We ran r²SCAN-D4//ωB97X-D3(BJ) on the gas-phase dissociative electron attachment e⁻ + PCl2(NHtBu) → PCl(NHtBu)⁻ + Cl (remark: not checked against measurements) and found that its E_th (thermochemical, 0 K) is 2.30 eV.
We ran CCSD(T)//ωB97X-D3(BJ) on dissociative electron attachment to gas-phase Ga(OSiH3) giving Ga⁻ + SiH3O (remark: not checked against measurements; an atom's spin-orbit lowering may be too small) and found that its E_th (thermochemical, 0 K) is 4.86 eV.
When the dissociative attachment of a free electron to SbHBr (gas phase, products SbBr⁻ and H) is calculated with ωB97M-V//ωB97X-D3(BJ) (remark: not checked against measurements), the E_th (thermochemical, 0 K) is 0.89 eV.
We ran B2GP-PLYP-D3(BJ)//ωB97X-D3(BJ) on the polar dissociation of an isolated C2HF molecule to CF⁺ and CH⁻ by electron impact (parent molecule: fluoroacetylene) (remark: not checked against measurements) and found that its E_th (thermochemical, 0 K) is 15.56 eV.
When the gas-phase ion-pair formation e⁻ + SnCl3 → SnCl2⁺ + Cl⁻ + e⁻ is calculated with ωB97M-V//ωB97X-D3(BJ) (remark: not checked against measurements), the E_th (thermochemical, 0 K) is 8.20 eV.
We ran CCSD(T)//ωB97X-D3(BJ) on the reaction SiFI2(g) + e⁻ → SiI2(g) + F⁻(g) (remark: not checked against measurements) and found that its E_th (thermochemical, 0 K) is 1.34 eV.
When loss of a neutral Au atom on electron ionization of gaseous Au(PF3) to leave PF3⁺ and 2 free electrons is calculated with ωB97M-V//ωB97X-D3(BJ) (remark: not checked against measurements), the E_th (thermochemical, 0 K) is 12.02 eV.
We ran B2GP-PLYP-D3(BJ)//ωB97X-D3(BJ) on H atom loss on electron ionization of gaseous HSCH2CH2SH leaving a rearranged HSCH2CH2S⁺ cation and 2 free electrons (parent molecule: 1,2-ethanedithiol) (remark: not checked against measurements) and found that its E_th (thermochemical, 0 K) is 10.21 eV.
When e + C2F3 → CF + CF2+ + 2e (dissociative ionization, gas phase) (parent molecule: trifluorovinyl radical) is calculated with r²SCAN-D4//ωB97X-D3(BJ) (remark: not checked against measurements), the E_th (thermochemical, 0 K) is 14.19 eV.
When the gas-phase dissociative electron attachment e⁻ + Pt(MeCp)Me → PtMe⁻ + MeCp is calculated with PBE0-D3(BJ)//ωB97X-D3(BJ) (remark: not checked against measurements; a ground state's spin is unsure), the E_th (thermochemical, 0 K) is 1.02 eV.
When the gas-phase dissociative ionization e⁻ + SiBrI3 → SiI3 + Br⁺ + 2 e⁻ is calculated with CCSD(T)//ωB97X-D3(BJ) (remark: not checked against measurements), the E_th (thermochemical, 0 K) is 15.20 eV.
We ran B2GP-PLYP-D3(BJ)//ωB97X-D3(BJ) on the gas-phase dissociative electron attachment e⁻ + YCl2(NHMe) → YCl2⁻ + NHMe (remark: not checked against measurements) and found that its E_th (thermochemical, 0 K) is 2.45 eV.
We ran B2GP-PLYP-D3(BJ)//ωB97X-D3(BJ) on the gas-phase dissociative ionization e⁻ + InFI2 → InFI⁺ + I + 2 e⁻ (remark: not checked against measurements) and found that its E_th (thermochemical, 0 K) is 10.60 eV.
When the gas-phase ion-pair formation e⁻ + Hthd → (CH3)3CC(OH)CHCO⁻ (rearranged) + tBu⁺ + e⁻ (parent molecule: 2,2,6,6-tetramethyl-3,5-heptanedione (enol)) is calculated with B2GP-PLYP-D3(BJ)//ωB97X-D3(BJ) (remark: not checked against measurements), the E_th (thermochemical, 0 K) is 7.39 eV.
We ran B2GP-PLYP-D3(BJ)//ωB97X-D3(BJ) on the gas-phase dissociative electron attachment e⁻ + Sn(NEtMe)3 → Sn(NEtMe)2⁻ + NEtMe (remark: not checked against measurements) and found that its E_th (thermochemical, 0 K) is 0.35 eV.
We ran ωB97M-V//ωB97X-D3(BJ) on the gas-phase ion-pair formation e⁻ + IrCp(PF3) → IrCp⁺ + PF3⁻ + e⁻ (remark: not checked against measurements; a ground state's spin is unsure) and found that its E_th (thermochemical, 0 K) is 9.51 eV.
When the gas-phase ion-pair formation e⁻ + Mg(OMe) → Mg⁺ + OCH3⁻ + e⁻ is calculated with r²SCAN-D4//ωB97X-D3(BJ) (remark: not checked against measurements), the E_th (thermochemical, 0 K) is 8.56 eV.
When the gas-phase dissociative electron attachment e⁻ + MeNH2 → NHMe + H⁻ (parent molecule: methylamine) is calculated with CCSD(T)//ωB97X-D3(BJ) (remark: not checked against measurements), the E_th (thermochemical, 0 K) is 3.49 eV.
When the polar dissociation of an isolated H2NO molecule to HNO⁺ and H⁻ by electron impact is calculated with ωB97M-V//ωB97X-D3(BJ) (remark: not checked against measurements), the E_th (thermochemical, 0 K) is 12.13 eV.
When the gas-phase ion-pair formation e⁻ + LuH → Lu⁺ + H⁻ + e⁻ is calculated with ωB97M-V//ωB97X-D3(BJ) (remark: not checked against measurements), the E_th (thermochemical, 0 K) is 7.65 eV.
We ran r²SCAN-D4//ωB97X-D3(BJ) on the gas-phase dissociative electron attachment e⁻ + ZnEt2 → ZnEt⁻ + C2H5 (remark: not checked against measurements) and found that its E_th (thermochemical, 0 K) is 1.87 eV.
When the gas-phase dissociative ionization e⁻ + NEtMe → NEt⁺ (rearranged) + CH3 + 2 e⁻ (parent molecule: ethylmethylaminyl radical) is calculated with B2GP-PLYP-D3(BJ)//ωB97X-D3(BJ) (remark: not checked against measurements), the E_th (thermochemical, 0 K) is 9.94 eV.
We ran PBE0-D3(BJ)//ωB97X-D3(BJ) on the gas-phase ion-pair formation e⁻ + ZrCl3(OtBu) → ZrCl3⁻ + OtBu⁺ (rearranged) + e⁻ (remark: not checked against measurements; a ground state's spin is unsure) and found that its E_th (thermochemical, 0 K) is 9.64 eV.
When the gas-phase dissociative electron attachment e⁻ + GaF2Cl → GaF2 + Cl⁻ is calculated with ωB97M-V//ωB97X-D3(BJ) (remark: not checked against measurements), the E_th (thermochemical, 0 K) is 0.51 eV.
We ran PBE0-D3(BJ)//ωB97X-D3(BJ) on the appearance of O⁺ from gaseous W(O)H2 under electron impact (co-products: WH2 + 2 e⁻) (remark: not checked against measurements) and found that its E_th (thermochemical, 0 K) is 21.20 eV.
We ran B2GP-PLYP-D3(BJ)//ωB97X-D3(BJ) on the gas-phase reaction e + FeO(OH)2 → OH⁺ + FeO(OH) + 2e (remark: not checked against measurements; the double hybrid and the other functionals disagree; spin-contaminated; a ground state's spin is unsure) and found that its E_th (thermochemical, 0 K) is 14.82 eV.
We ran PBE0-D3(BJ)//ωB97X-D3(BJ) on dissociative electron capture by gaseous S2F10 to give SF5⁻ and SF5 (parent molecule: disulfur decafluoride) (remark: not checked against measurements) and found that its E_th (thermochemical, 0 K) is -2.49 eV.
When the gas-phase dissociative ionization e⁻ + TeH(tBu) → Te(tBu)⁺ + H + 2 e⁻ is calculated with ωB97M-V//ωB97X-D3(BJ) (remark: not checked against measurements), the E_th (thermochemical, 0 K) is 10.68 eV.
When the RuH⁻ + CO channel of dissociative attachment to RuH(CO) in the gas phase is calculated with ωB97M-V//ωB97X-D3(BJ) (remark: not checked against measurements; spin-contaminated), the E_th (thermochemical, 0 K) is 1.30 eV.
When the gas-phase dissociative ionization e⁻ + TiMeF2 → TiMeF + F⁺ + 2 e⁻ is calculated with PBE0-D3(BJ)//ωB97X-D3(BJ) (remark: not checked against measurements), the E_th (thermochemical, 0 K) is 23.74 eV.
We ran ωB97M-V//ωB97X-D3(BJ) on the gas-phase ion-pair formation e⁻ + Mo(allyl)(CO)2 → Mo(CO)2⁺ + allyl⁻ + e⁻ (remark: not checked against measurements; far from the other functionals; a ground state's spin is unsure) and found that its E_th (thermochemical, 0 K) is 9.13 eV.
When the gas-phase dissociative electron attachment e⁻ + GaMe2(OH) → GaMe2⁻ + OH is calculated with ωB97M-V//ωB97X-D3(BJ) (remark: not checked against measurements), the E_th (thermochemical, 0 K) is 3.67 eV.